We ran PBEsol on In2GaAlN4 in P-42m (-3% biaxial strain in the (001) plane) and found that its energy difference ΔE with respect to the unstrained lattice is 15.76 meV atom⁻¹ and its average in-plane stress (tensile positive) is -6.484 GPa. We ran AM05 on La3Ge in Pm-3m (on the lattice of La3Sn) and found that its electronic DOS in a window of about ±0.2 eV centered on the Fermi energy is 1.312 states/eV per atom. We ran LDA on In3NPSb in P3m1 and found that its electronic DOS in a window of about ±0.2 eV centered on the Fermi energy is 0.199 states/eV per atom. We ran HSE06 on MoCu2 in C2/c and found that its electronic DOS in a window of about ±0.2 eV centered on the Fermi energy is 0.377 states/eV per atom. We ran SevenNet-l3i5 (machine-learned potential) on Mg2Co3Ga in R-3m and found that its atomic volume is 14 A^3/atom. We ran LDA on Al5PSb4 in R3m and found that its calculated minimum direct band gap is 0.194 eV. We ran PBEsol on Fr2ZnF4 in I4/mmm (remark: without LO-TO splitting) and found that its maximum zone-center phonon frequency (no LO-TO splitting) is 397 cm⁻¹. When Zr3Pd4Bi4 in I-42m is calculated with TASK, the calculated bandgap is 0.6 eV. We ran MACE-MPA-0 (machine-learned potential) on TaNiAs in P-62m and found that its C44 is 90.50 GPa, its ν_VRH is 0.354, its longitudinal sound velocity vl (polycrystalline) is 4.844 km/s, its polycrystalline transverse sound velocity is 2.303 km/s and its θD^el is 317.3 K. When NaNbS2 in P63/mmc is calculated with HSE06@PBE, the calculated minimum direct band gap is 1.875 eV. We ran PBEsol on Ba2GaSi in Amm2 and found that its intrinsic resistivity at 300 K is 168 μΩ cm. We ran PBEsol on Sr2AuP in R-3m and found that its longitudinal sound velocity vl (polycrystalline) is 3.286 km/s, its polycrystalline transverse sound velocity is 1.840 km/s and its θD^el is 196.1 K. When CuO in P3m1 is calculated with BEEF-vdW, the electronic DOS in a window of about ±0.4 eV centered on the Fermi energy is 1.216 states/eV per atom. When TaRuNiCu in Pmmm is calculated with HSE06, the formation enthalpy is -0.2 eV per atom. We ran PBEsol on Na2SrCdCl6 in Fm-3m (remark: doubtful) and found that its hole effective mass (harmonic mean over directions) is 0.901 mₑ. We ran SevenNet-0+D3(BJ) (machine-learned potential) on ordered Hf0.75Zr0.25O2 in P2/m and found that its wavenumber of the lowest-lying optical phonon at the Brillouin zone centre (negative if imaginary) is 73.13 cm⁻¹.